| crystal | symmetry | theory | calculated band gap [eV] |
|---|---|---|---|
| HfZrO4 | I41/amd | HSE06 | 5.19 |